compound  space group  case  method  remark  result
cubic Sc6WN8  Fm-3m, no. 225  (111) surface  DFT-LDA  -  γ_surf 2.5 J/m^2
tetragonal CuInSi2P4  I-4, no. 82  -  r²SCAN  -  net magnetic moment μ 0.0 Bohr magnetons per atom
cubic CaPd2Ga  Fm-3m, no. 225  (331) surface  r²SCAN  perhaps lowered by a distortion  γ_surf 0.8 J/m^2
orthorhombic W3Ir2Pt3  Amm2, no. 38  (100) surface  r²SCAN  -  γ_surf 2.4 J/m^2